Calculated properties

Formula; Symmetry; Case; Theory; Formation energy [eV]
TiMoC; R3m; neutral carbon-site vacancy (VC) (site 2 of 2), 24-atom cell, from the pure elements; DFT (PBEsol); 1.91